formula, symmetry, system, functional, remark, result
diamond (carbon), -, "substitutional zinc atom, spin magnetic moments of 2 and 1 μB in charge states 0 and -1, respectively", HSE06, the spin is unsure; such values missed their lab check, "Franck–Condon shift dFC in charge state 0, from the geometry of charge state -1 0.16 eV; electron–phonon coupling strength (Huang–Rhys factor) in charge state 0, from the geometry of charge state -1 2.5; effective vibrational quantum ħΩ at charge 0 along the generalized coordinate Q between charge states 0 and -1 64 meV; Franck–Condon shift dFC in charge state -1, from the geometry of charge state 0 0.15 eV; electron–phonon coupling strength (Huang–Rhys factor) in charge state -1, from the geometry of charge state 0 2.3; effective vibrational quantum ħΩ at charge -1 along the generalized coordinate Q between charge states 0 and -1 66 meV"
2H-molybdenum(IV) sulfide, -, "substitutional carbon on the sulfur site, spin magnetic moments of 0 and 1 μB in charge states 0 and -1, respectively", HISS, such values missed their lab check, "Franck–Condon shift dFC in charge state 0, from the geometry of charge state -1 0.18 eV; electron–phonon coupling strength (Huang–Rhys factor) in charge state 0, from the geometry of charge state -1 11; effective vibrational quantum ħΩ at charge 0 along the generalized coordinate Q between charge states 0 and -1 16 meV; Franck–Condon shift dFC in charge state -1, from the geometry of charge state 0 0.48 eV; electron–phonon coupling strength (Huang–Rhys factor) in charge state -1, from the geometry of charge state 0 13; effective vibrational quantum ħΩ at charge -1 along the generalized coordinate Q between charge states 0 and -1 35 meV"
ordered Hf₀.₅Zr₀.₅O₂, Pc, "pair made of an interstitial hydrogen atom and substitutional aluminum on the zirconium site, spin magnetic moments of 0 and 1 μB in charge states 0 and -1, respectively", HISS, one charge is never the lowest (negative U); such values missed their lab check, "Franck–Condon shift dFC in charge state 0, from the geometry of charge state -1 1.11 eV; electron–phonon coupling strength (Huang–Rhys factor) in charge state 0, from the geometry of charge state -1 23; effective vibrational quantum ħΩ at charge 0 along the generalized coordinate Q between charge states 0 and -1 42 meV; effective vibrational quantum ħΩ at charge -1 along the generalized coordinate Q between charge states 0 and -1 40 meV"
anatase (titania), -, "substitutional vanadium on the titanium site, spin magnetic moments of 1 and 2 μB in charge states 0 and -1, respectively", r2SCAN, such values missed their lab check, "Franck–Condon shift dFC in charge state 0, from the geometry of charge state -1 0.64 eV; electron–phonon coupling strength (Huang–Rhys factor) in charge state 0, from the geometry of charge state -1 11; effective vibrational quantum ħΩ at charge 0 along the generalized coordinate Q between charge states 0 and -1 45 meV; effective vibrational quantum ħΩ at charge -1 along the generalized coordinate Q between charge states 0 and -1 41 meV"
c-indium sesquioxide, -, "substitutional carbon on the oxygen site, net spin moment: 1 μB for charge +5, 0 μB for charge +4, metastable defect configuration for charge +4", DD-r²SCAN, it has rearranged away from the named sites; one charge is never the lowest (negative U); the same atoms are lower as another defect; an unsure charge correction; such values missed their lab check, "Franck–Condon shift dFC in charge state +5, from the geometry of charge state +4 0.87 eV; electron–phonon coupling strength (Huang–Rhys factor) in charge state +5, from the geometry of charge state +4 45; effective vibrational quantum ħΩ at charge +5 along the generalized coordinate Q between charge states +5 and +4 15 meV; effective vibrational quantum ħΩ at charge +4 along the generalized coordinate Q between charge states +5 and +4 16 meV"
gallium(III) nitride, -, "pair made of the nitrogen self-interstitial and substitutional arsenic on the nitrogen site, net spin moment: 0 μB for charge +1, 1 μB for charge 0, metastable defect configuration for charge +1", HISS, the pair isn't bound at some charges; such values missed their lab check, "Franck–Condon shift dFC in charge state +1, from the geometry of charge state 0 0.51 eV; electron–phonon coupling strength (Huang–Rhys factor) in charge state +1, from the geometry of charge state 0 9.5; effective vibrational quantum ħΩ at charge +1 along the generalized coordinate Q between charge states +1 and 0 46 meV; Franck–Condon shift dFC in charge state 0, from the geometry of charge state +1 0.54 eV; electron–phonon coupling strength (Huang–Rhys factor) in charge state 0, from the geometry of charge state +1 9.8; effective vibrational quantum ħΩ at charge 0 along the generalized coordinate Q between charge states +1 and 0 48 meV"
zinc-blende ZnSe, F-43m, "Cu on Zn's site, net spin 1 μB at charge 0 and 0 μB at charge -1", HSE06, such values missed their lab check, "Franck–Condon shift dFC in charge state 0, from the geometry of charge state -1 0.19 eV; electron–phonon coupling strength (Huang–Rhys factor) in charge state 0, from the geometry of charge state -1 12; effective vibrational quantum ħΩ at charge 0 along the generalized coordinate Q between charge states 0 and -1 13 meV; Franck–Condon shift dFC in charge state -1, from the geometry of charge state 0 0.21 eV; electron–phonon coupling strength (Huang–Rhys factor) in charge state -1, from the geometry of charge state 0 13; effective vibrational quantum ħΩ at charge -1 along the generalized coordinate Q between charge states 0 and -1 14 meV"
tungstenite (tungsten disulphide), P6₃/mmc, "substitutional chlorine on the sulfur site, spin magnetic moments of 0 and 1 μB in charge states +1 and 0, respectively", HSE06, from an extrapolated curve; such values missed their lab check, "Franck–Condon shift dFC in charge state 0, from the geometry of charge state +1 0.20 eV; electron–phonon coupling strength (Huang–Rhys factor) in charge state 0, from the geometry of charge state +1 12"
α-quartz SiO2, P3221, "P on Si's site next to P on Si's site, net spin 1 μB at charge -1 and 0 μB at charge -2, in a metastable form at charge -2", DD-r²SCAN, one charge is never the lowest (negative U); it has rearranged away from the named sites; such values missed their lab check, "Franck–Condon shift dFC in charge state -1, from the geometry of charge state -2 2.46 eV; Franck–Condon shift dFC in charge state -2, from the geometry of charge state -1 2.89 eV"
α-quartz GeO2, P3121, "Mg on Ge's site, net spin 1 μB at charge -1 and 0 μB at charge -2", HSE06, such values missed their lab check, "Franck–Condon shift dFC in charge state -1, from the geometry of charge state -2 0.88 eV; electron–phonon coupling strength (Huang–Rhys factor) in charge state -1, from the geometry of charge state -2 30; effective vibrational quantum ħΩ at charge -1 along the generalized coordinate Q between charge states -1 and -2 22 meV; Franck–Condon shift dFC in charge state -2, from the geometry of charge state -1 1.18 eV; electron–phonon coupling strength (Huang–Rhys factor) in charge state -2, from the geometry of charge state -1 41; effective vibrational quantum ħΩ at charge -2 along the generalized coordinate Q between charge states -1 and -2 23 meV"
elemental silicon, -, "pair made of a substitutional tellurium atom and a substitutional tin atom, spin magnetic moments of 0 and 1 μB in charge states +2 and +1, respectively", DD-r²SCAN, such values missed their lab check, "Franck–Condon shift dFC in charge state +2, from the geometry of charge state +1 0.04 eV; electron–phonon coupling strength (Huang–Rhys factor) in charge state +2, from the geometry of charge state +1 2.2; effective vibrational quantum ħΩ at charge +2 along the generalized coordinate Q between charge states +2 and +1 19 meV; Franck–Condon shift dFC in charge state +1, from the geometry of charge state +2 0.03 eV; electron–phonon coupling strength (Huang–Rhys factor) in charge state +1, from the geometry of charge state +2 2.0; effective vibrational quantum ħΩ at charge +1 along the generalized coordinate Q between charge states +2 and +1 17 meV"
germanium, -, "pair made of a substitutional carbon atom and a substitutional arsenic atom, spin magnetic moments of 0 and 1 μB in charge states +1 and 0, respectively", HISS, a lower electronic state was found; the pair isn't bound at some charges; such values missed their lab check, "Franck–Condon shift dFC in charge state +1, from the geometry of charge state 0 0.83 eV"
InGaZnO4, P2/m, "Sn on In's site next to W on In's site, with its cations ordered, on the In site with 6 O neighbours at a mean 2.19 Å and the In site with 6 O neighbours at a mean 2.19 Å, net spin 1 μB at charge +3 and 2 μB at charge +2, in a metastable form at charge +3", HISS, the pair isn't bound at some charges; such values missed their lab check, "Franck–Condon shift dFC in charge state +3, from the geometry of charge state +2 1.11 eV; electron–phonon coupling strength (Huang–Rhys factor) in charge state +3, from the geometry of charge state +2 27; effective vibrational quantum ħΩ at charge +3 along the generalized coordinate Q between charge states +3 and +2 37 meV; Franck–Condon shift dFC in charge state +2, from the geometry of charge state +3 1.16 eV; electron–phonon coupling strength (Huang–Rhys factor) in charge state +2, from the geometry of charge state +3 29; effective vibrational quantum ħΩ at charge +2 along the generalized coordinate Q between charge states +3 and +2 36 meV"
β-trisilicon tetranitride, P6₃/m, "pair made of an interstitial oxygen atom and substitutional phosphorus on the silicon site, net spin moment: 1 μB for charge -2, 0 μB for charge -3, metastable defect configuration for charge -3", HISS, one charge is never the lowest (negative U); such values missed their lab check, "Franck–Condon shift dFC in charge state -2, from the geometry of charge state -3 2.08 eV; Franck–Condon shift dFC in charge state -3, from the geometry of charge state -2 2.27 eV"
zinc-blende Si₀.₅Ge₀.₅, -, "substitutional zinc on the silicon site, atomically ordered alloy, net magnetization 2 μB/cell (q = 0), 1 μB/cell (q = -1)", r2SCAN, the spin is unsure; depends on the cell's size; from an extrapolated curve; such values missed their lab check, "Franck–Condon shift dFC in charge state -1, from the geometry of charge state 0 0.02 eV; electron–phonon coupling strength (Huang–Rhys factor) in charge state -1, from the geometry of charge state 0 1.1"
monoclinic ZrO2, P21/c, "C on O's site, on the O site with 3 Zr neighbours at a mean 2.09 Å, net spin 2 μB at charge +2 and 1 μB at charge +1, in a metastable form at charge +1", r2SCAN, one charge is never the lowest (negative U); the spin is unsure; such values missed their lab check, "Franck–Condon shift dFC in charge state +2, from the geometry of charge state +1 0.98 eV; electron–phonon coupling strength (Huang–Rhys factor) in charge state +2, from the geometry of charge state +1 22; effective vibrational quantum ħΩ at charge +2 along the generalized coordinate Q between charge states +2 and +1 38 meV; Franck–Condon shift dFC in charge state +1, from the geometry of charge state +2 0.95 eV; electron–phonon coupling strength (Huang–Rhys factor) in charge state +1, from the geometry of charge state +2 21; effective vibrational quantum ħΩ at charge +1 along the generalized coordinate Q between charge states +2 and +1 37 meV"
beta-gallia, C2/m, "pair made of a vacant oxygen site and substitutional carbon on the oxygen site, 3-fold Ga-coordinated O site (mean distance 1.91 Å) and 4-fold Ga-coordinated O site (mean distance 2.01 Å), total magnetic moment 0 μB for q = +2 and 1 μB for q = +1, metastable configuration for q = +2", DD-r²SCAN, one charge is never the lowest (negative U); such values missed their lab check, "Franck–Condon shift dFC in charge state +2, from the geometry of charge state +1 0.98 eV; electron–phonon coupling strength (Huang–Rhys factor) in charge state +2, from the geometry of charge state +1 21; effective vibrational quantum ħΩ at charge +2 along the generalized coordinate Q between charge states +2 and +1 40 meV; Franck–Condon shift dFC in charge state +1, from the geometry of charge state +2 0.99 eV; electron–phonon coupling strength (Huang–Rhys factor) in charge state +1, from the geometry of charge state +2 21; effective vibrational quantum ħΩ at charge +1 along the generalized coordinate Q between charge states +2 and +1 40 meV"
magnesia, -, "substitutional carbon on the oxygen site, spin magnetic moments of 0 and 1 μB in charge states +4 and +3, respectively", HISS, it has rearranged away from the named sites; one charge is never the lowest (negative U); an unsure charge correction; such values missed their lab check, "Franck–Condon shift dFC in charge state +4, from the geometry of charge state +3 2.43 eV; electron–phonon coupling strength (Huang–Rhys factor) in charge state +4, from the geometry of charge state +3 31; effective vibrational quantum ħΩ at charge +4 along the generalized coordinate Q between charge states +4 and +3 78 meV; Franck–Condon shift dFC in charge state +3, from the geometry of charge state +4 3.01 eV; electron–phonon coupling strength (Huang–Rhys factor) in charge state +3, from the geometry of charge state +4 56; effective vibrational quantum ħΩ at charge +3 along the generalized coordinate Q between charge states +4 and +3 50 meV"
4H-carborundum, -, "pair made of an interstitial hydrogen atom and silicon on the carbon site, at a hexagonal (h) C lattice site, total spin moment 1 μB in the 0 charge state and 0 μB in the -1 charge state, a metastable rather than ground state in the -1 charge state", HSE06, one charge is never the lowest (negative U); such values missed their lab check, "Franck–Condon shift dFC in charge state 0, from the geometry of charge state -1 0.81 eV; electron–phonon coupling strength (Huang–Rhys factor) in charge state 0, from the geometry of charge state -1 9.8; effective vibrational quantum ħΩ at charge 0 along the generalized coordinate Q between charge states 0 and -1 80 meV; Franck–Condon shift dFC in charge state -1, from the geometry of charge state 0 0.79 eV; electron–phonon coupling strength (Huang–Rhys factor) in charge state -1, from the geometry of charge state 0 9.8; effective vibrational quantum ħΩ at charge -1 along the generalized coordinate Q between charge states 0 and -1 77 meV"
baddeleyite-type hafnium dioxide, -, "pair made of a vacant oxygen site and substitutional scandium on the hafnium site, O site, CN = 4 (Hf), d_avg = 2.20 Å, M = 0 μB (q = -1), 1 μB (q = -2)", DD-r²SCAN, the pair isn't bound at some charges; such values missed their lab check, "Franck–Condon shift dFC in charge state -1, from the geometry of charge state -2 0.80 eV; electron–phonon coupling strength (Huang–Rhys factor) in charge state -1, from the geometry of charge state -2 21; effective vibrational quantum ħΩ at charge -1 along the generalized coordinate Q between charge states -1 and -2 30 meV; effective vibrational quantum ħΩ at charge -2 along the generalized coordinate Q between charge states -1 and -2 29 meV"
tetragonal strontium titanium oxide, -, "substitutional molybdenum on the titanium site, spin magnetic moments of 0 and 1 μB in charge states +2 and +1, respectively", r2SCAN, depends on the cell's size; may include a distortion of the host itself; such values missed their lab check, "Franck–Condon shift dFC in charge state +2, from the geometry of charge state +1 0.79 eV; electron–phonon coupling strength (Huang–Rhys factor) in charge state +2, from the geometry of charge state +1 15; effective vibrational quantum ħΩ at charge +2 along the generalized coordinate Q between charge states +2 and +1 42 meV; effective vibrational quantum ħΩ at charge +1 along the generalized coordinate Q between charge states +2 and +1 40 meV; 0 K emission peak width (FWHM) for capture of a VBM hole by the +1 charge state 0.53 eV"
aluminium nitride, -, "substitutional osmium on the aluminum site, spin magnetic moments of 1 and 2 μB in charge states 0 and -1, respectively", HISS, such values missed their lab check, "Franck–Condon shift dFC in charge state 0, from the geometry of charge state -1 0.76 eV; electron–phonon coupling strength (Huang–Rhys factor) in charge state 0, from the geometry of charge state -1 12; effective vibrational quantum ħΩ at charge 0 along the generalized coordinate Q between charge states 0 and -1 56 meV; Franck–Condon shift dFC in charge state -1, from the geometry of charge state 0 0.76 eV; electron–phonon coupling strength (Huang–Rhys factor) in charge state -1, from the geometry of charge state 0 12; effective vibrational quantum ħΩ at charge -1 along the generalized coordinate Q between charge states 0 and -1 54 meV"
hafnon (hafnium orthosilicate), -, "substitutional scandium on the hafnium site, spin magnetic moments of 2 and 1 μB in charge states +1 and 0, respectively", DD-r²SCAN, the same atoms are lower as another defect; from an extrapolated curve; such values missed their lab check, "Franck–Condon shift dFC in charge state +1, from the geometry of charge state 0 1.21 eV; electron–phonon coupling strength (Huang–Rhys factor) in charge state +1, from the geometry of charge state 0 30"
tetragonal rutile stannic oxide, -, "substitutional bismuth on the tin site, spin magnetic moments of 0 and 1 μB in charge states +1 and 0, respectively", DD-r²SCAN, such values missed their lab check, "Franck–Condon shift dFC in charge state +1, from the geometry of charge state 0 1.06 eV; electron–phonon coupling strength (Huang–Rhys factor) in charge state +1, from the geometry of charge state 0 17; effective vibrational quantum ħΩ at charge +1 along the generalized coordinate Q between charge states +1 and 0 60 meV; effective vibrational quantum ħΩ at charge 0 along the generalized coordinate Q between charge states +1 and 0 56 meV; 0 K emission peak width (FWHM) for capture of a VBM hole by the 0 charge state 0.59 eV"